Computed values

Calculations on glassy Si-N (41 at.% N, balance Si, mass density 2.867 g cm⁻³) with r²SCAN+rVV10 (remark: a learned potential made the glass) yield a vibrational specific heat (harmonic, T = 500 K) of 0.916 kJ/(kg K) and a vibrational specific heat (harmonic, T = 600 K) of 0.968 kJ/(kg K).